Calculated properties

With DD-RSH-CAM, we obtain for K on Ga's site in Ga7AlAs8 (F-43m) (an ordered alloy, on the 24g site with 4 As neighbours at a mean 2.46 Å) (remark: spin-orbit coupling matters here, and is left out) a (0/−1) charge transition level above the VBM of 0.56 eV, a (0/−1) charge transition level below the CBM of 1.15 eV, a (−1/−2) charge transition level above the VBM of 0.89 eV and a (−1/−2) charge transition level below the CBM of 0.82 eV.
Calculations on an Y-for-Ge substitution in ordered GeSe0.25S0.75 (P-1, no. 2) (an ordered alloy, on the 2i site with 3 S neighbours at a mean 2.44 Å) with r2SCAN+rVV10 with HSE06 band edges + a hydrogenic model with r2SCAN's band mass (remark: this method missed its lab check) yield a (+1/0) charge transition level above the VBM of 1.59 eV and a (+1/0) charge transition level below the CBM of 0.03 eV.
Calculations on a vacancy–vacancy defect pair (V(Hf)–V(O)) in monoclinic HfO2 (on the O site with 3 Hf neighbours at a mean 2.08 Å, net spin 1 μB at charge +1 and 0 μB at charge 0) with hybrid DFT (HSE06) yield a (+1/0) charge transition level above the VBM of 1.44 eV and a (+1/0) charge transition level below the CBM of 4.28 eV.
Calculations on a neighbouring Re_Mo + O_Te defect pair in a free-standing 2H-MoTe2 monolayer with hybrid DFT (HSE06) (remark: such values missed their lab check) yield a (+1/0) charge transition level above the VBM of 0.63 eV, a (+1/0) charge transition level below the CBM of 0.94 eV, a charge-state transition energy E(+1/0) on the absolute vacuum scale of -4.58 eV, a (0/−1) charge transition level above the VBM of 1.39 eV, a (0/−1) charge transition level below the CBM of 0.18 eV and a charge-state transition energy E(0/-1) on the absolute vacuum scale of -3.83 eV.
With hybrid DFT (HSE06), we obtain for a Mg–O defect pair (Mg(Si)–O(C)) in 4H-SiC (P63mc, no. 186) (in its lowest form at each charge) (remark: not checked against measurements) a (+1/0) charge transition level above the VBM of 0.36 eV, a pressure dependence of the (+1/0) level above E_V, d(E_T − E_V)/dP of 0 meV/GPa and a ∂(E_CBM − ε(+1/0))/∂P of 2 meV/GPa.
Calculations on a Se-for-O substitution in zircon-type HfSiO4 with G0W0@r2SCAN + r2SCAN relaxation energies (remark: an unsure finite-size correction; a charge may not be stable; the host's gap may be too narrow; not converged with the cell's size; not checked against measurements) yield a (+6/+5) charge transition level above the VBM of 1.62 eV and a (+5/+4) charge transition level above the VBM of 1.62 eV.
With hybrid DFT (HSE06), we obtain for Nb on La's site in rhombohedral LaAlO3 (R-3c) (remark: less sure for a partly filled d or f shell; r2SCAN misplaces the host's 4f levels; a charge may not be stable; the host's gap may be too narrow) a (−1/−2) charge transition level above the VBM of 5.32 eV and a (−1/−2) charge transition level below the CBM of 0.16 eV.
Calculations on a N–Zr defect pair (N(O)–Zr(In)) in bixbyite In2O3 (in its lowest form at each charge) with hybrid DFT (HSE06) (remark: the pair may not be bound; its two charges lie on unlike sites or axes; not checked against measurements) yield a (+2/0) charge transition level above the VBM of 1.46 eV, a pressure dependence of the (+2/0) level above E_V, d(E_T − E_V)/dP of -10 meV/GPa and a ∂(E_CBM − ε(+2/0))/∂P of 47 meV/GPa.
With HSE06 on r2SCAN geometries, we obtain for titanium interstitial in amorphous HfSiO4 (mean over cells' lowest sites) (remark: not checked against measurements; a learned potential made the glass) a (+4/+3) charge transition level above the VBM of 2.31 eV, a (+3/+2) charge transition level above the VBM of 3.45 eV and a (+2/0) charge transition level above the VBM of 4.32 eV.
With HISS, we obtain for Si on Ga's site next to a vacancy of In in InGaZnO4 (P2/m) (with its cations ordered, on the In site with 6 O neighbours at a mean 2.19 Å, net spin 2 μB at charge +2 and 1 μB at charge +1) (remark: the same atoms are lower as another defect; this method missed its lab check) a (+2/+1) charge transition level above the VBM of 1.12 eV and a (+2/+1) charge transition level below the CBM of 2.92 eV.
With HISS, we obtain for a Cd vacancy in CdTe (net spin 0 μB at charge 0 and 1 μB at charge -1) (remark: one charge is never the lowest (negative U); this method missed its lab check) a (0/−1) charge transition level above the VBM of 0.77 eV and a (0/−1) charge transition level below the CBM of 1.08 eV.
With DD-RSH-CAM, we obtain for a K-for-Ti substitution in rhombohedral TiBaO3 (R3m, no. 160) a (−1/−3) charge transition level above the VBM of 2.02 eV and a (−1/−3) charge transition level below the CBM of 3.17 eV.
With hybrid DFT (HSE06), we obtain for a Sn–F defect pair (Sn(Si)–F(i)) in quartz (SiO2) (P3221, no. 154) (in its lowest form at each charge) (remark: not checked against measurements) a (0/−1) charge transition level above the VBM of 1.60 eV, a pressure dependence of the (0/-1) level above E_V, d(E_T − E_V)/dP of 46 meV/GPa and a ∂(E_CBM − ε(0/-1))/∂P of 59 meV/GPa.
Calculations on interstitial Pt in MgAl2O4 spinel (Fd-3m) with G0W0@r2SCAN + r2SCAN relaxation energies (remark: a lower state may be missing; spin-orbit coupling matters here, and is left out; less sure for a partly filled d or f shell; the host's gap may be too narrow; not converged with the cell's size; not checked against measurements) yield a (+2/+1) charge transition level above the VBM of 3.57 eV and a (+1/0) charge transition level above the VBM of 4.11 eV.
With HSEsol, we obtain for a Zn vacancy in ZnSe (in its lowest form at each charge) (remark: not checked against measurements) a (0/−1) charge transition level above the VBM of 0.57 eV, a pressure dependence of the (0/-1) level above E_V, d(E_T − E_V)/dP of -74 meV/GPa and a ∂(E_CBM − ε(0/-1))/∂P of 141 meV/GPa.
Calculations on a Cd-for-Nb substitution in trigonal NbLiO3 with r2SCAN with HSE06 band edges + a polaron self-interaction correction (remark: the host's gap is unsure; the carriers probably lie mostly on the host's atoms) yield a (+1/−2) charge transition level above the VBM of 1.53 eV, a (+1/−2) charge transition level below the CBM of 3.50 eV, a (−2/−3) charge transition level above the VBM of 1.58 eV and a (−2/−3) charge transition level below the CBM of 3.45 eV.
Calculations on an additional Ca atom in phosphosilicate glass (PSG) containing one P atom for every eight Si atoms (mean over cells' lowest sites) with DFT (r2SCAN) (remark: not checked against measurements; the glass is a bond-switching model) yield a (+2/0) charge transition level above the VBM of 2.74 eV.
With hybrid DFT (HSE06), we obtain for a C–La defect pair (C(O)–La(Zr)) in baddeleyite (ZrO2) (in its lowest form at each charge) (remark: its two charges lie on unlike sites or axes; not checked against measurements) a (+3/0) charge transition level above the VBM of 3.03 eV, a pressure dependence of the (+3/0) level above E_V, d(E_T − E_V)/dP of 12 meV/GPa and a ∂(E_CBM − ε(+3/0))/∂P of -16 meV/GPa.
Calculations on a Cr-for-Y substitution in Al5Y3O12 garnet with DD-RSH-CAM (remark: less sure for a partly filled d or f shell; the carriers may be the host's own; a charge may not be stable; the host's gap may be too wide; this method missed its lab check) yield a (+3/+2) charge transition level above the VBM of 1.12 eV and a (+3/+2) charge transition level below the CBM of 6.95 eV.
With dielectric-dependent range-separated hybrid r2SCAN, we obtain for P on Cl's site in free-standing monolayer BiOCl (remark: a shallow level, mostly set by the cell's size; depends on the cell's size; one charge is never the lowest in HSE06 (negative U); such values missed their lab check) a (+2/+1) charge transition level above the VBM of 4.10 eV, a (+2/+1) charge transition level below the CBM of 0.84 eV and a charge-state transition energy E(+2/+1) on the absolute vacuum scale of -4.71 eV.
With DFT (r2SCAN), we obtain for a Na-for-Al substitution in alpha-Al2O3 (R-3c, no. 167) (net spin 2 μB at charge +2 and 3 μB at charge +1, in a metastable form at charge +1) (remark: the spin is unsure; one charge would lose its carrier to a band; this method missed its lab check) a (+2/+1) charge transition level above the VBM of -0.88 eV and a (+2/+1) charge transition level below the CBM of 8.03 eV.
With hybrid DFT (HSE06), we obtain for Ni_ads on free-standing monolayer puckered SnS (remark: the same atoms are lower as another defect; such values missed their lab check) a (+1/0) charge transition level above the VBM of 1.16 eV, a (+1/0) charge transition level below the CBM of 1.07 eV, a charge-state transition energy E(+1/0) on the absolute vacuum scale of -4.05 eV, a (0/−1) charge transition level above the VBM of 2.02 eV, a (0/−1) charge transition level below the CBM of 0.21 eV and a charge-state transition energy E(0/-1) on the absolute vacuum scale of -3.19 eV.
With hybrid DFT (HSE06), we obtain for an Ag-for-Al substitution in luzonite Ga0.75Al0.25As (P-43m, no. 215) (an ordered alloy) (remark: less sure for a partly filled d or f shell) a (0/−1) charge transition level above the VBM of 0.41 eV, a (0/−1) charge transition level below the CBM of 1.26 eV, a (−1/−2) charge transition level above the VBM of 0.77 eV and a (−1/−2) charge transition level below the CBM of 0.90 eV.
Calculations on a C–Zr defect pair (C(N)–Zr(Al)) in AlN (in its lowest form at each charge) with hybrid DFT (HSE06) (remark: not checked against measurements) yield a (0/−1) charge transition level above the VBM of 5.47 eV, a pressure dependence of the (0/-1) level above E_V, d(E_T − E_V)/dP of 10 meV/GPa and a ∂(E_CBM − ε(0/-1))/∂P of 34 meV/GPa.
Calculations on a Rh-for-Ga substitution in GaSb with DD-RSH-CAM (remark: an unsure finite-size correction; spin-orbit coupling matters here, and is left out; less sure for a partly filled d or f shell; a charge may not be stable) yield a (−1/−2) charge transition level above the VBM of 0.88 eV and a (−1/−2) charge transition level below the CBM of 0.14 eV.
With r2SCAN with HSE06 band edges, we obtain for a Pt-for-Zr substitution in TiZrPb2O6 (R3m, no. 160) (remark: spin-orbit coupling matters here, and is left out; less sure for a partly filled d or f shell; may be too deep; the host's gap is unsure) a (0/−4) charge transition level above the VBM of 2.25 eV and a (0/−4) charge transition level below the CBM of 1.63 eV.
Calculations on a Pd-for-Y substitution in Al3YN4 (Cm, no. 8) (an ordered alloy) with r2SCAN with HSE06 band edges (remark: less sure for a partly filled d or f shell; the host's gap may be too narrow) yield a (−1/−2) charge transition level above the VBM of 2.97 eV and a (−1/−2) charge transition level below the CBM of 0.74 eV.
Calculations on a F–Zr defect pair (F(O)–Zr(Sc)) in cubic Sc2O3 (Ia-3, no. 206) (in its lowest form at each charge) with DD-r2SCAN (remark: not checked against measurements) yield a (0/−1) charge transition level above the VBM of 6.12 eV, a pressure dependence of the (0/-1) level above E_V, d(E_T − E_V)/dP of 16 meV/GPa and a ∂(E_CBM − ε(0/-1))/∂P of -8 meV/GPa.
Calculations on Ru on Al's site in Al8SbAs7 (F-43m) (an ordered alloy, on the 16e site with 3 As + 1 Sb neighbours at a mean 2.49 Å) with DD-RSH-CAM (remark: less sure for a partly filled d or f shell) yield a (+1/0) charge transition level above the VBM of 0.74 eV, a (+1/0) charge transition level below the CBM of 1.04 eV, a (0/−1) charge transition level above the VBM of 1.24 eV and a (0/−1) charge transition level below the CBM of 0.54 eV.
With DD-r2SCAN, we obtain for a Sc–Ta defect pair (Sc(Hf)–Ta(Hf)) in ordered Hf0.5Zr0.5O2 (Pc, no. 7) (an ordered alloy, in its lowest form at each charge) (remark: not checked against measurements) a (0/−1) charge transition level above the VBM of 5.19 eV, a pressure dependence of the (0/-1) level above E_V, d(E_T − E_V)/dP of 17 meV/GPa and a ∂(E_CBM − ε(0/-1))/∂P of -4 meV/GPa.
Calculations on an interstitial Ru atom in Bi3SbTe6 (R-3m, no. 166) (an ordered alloy) with G0W0@r2SCAN + r2SCAN+rVV10 relaxation energies (remark: a lower state may be missing; spin-orbit coupling matters here, and is left out; less sure for a partly filled d or f shell; a charge may not be stable; not converged with the cell's size; not checked against measurements) yield a (+2/+1) charge transition level above the VBM of 0.42 eV.
With r2SCAN+rVV10, we obtain for a vacancy of Pt beside an adatom of H in free-standing monolayer 1T-PtSe2 (remark: an unsure charge correction; such values missed their lab check) a (−1/−2) charge transition level above the VBM of 2.16 eV, a (−1/−2) charge transition level below the CBM of -0.59 eV and a charge-state transition energy E(-1/-2) on the absolute vacuum scale of -3.79 eV.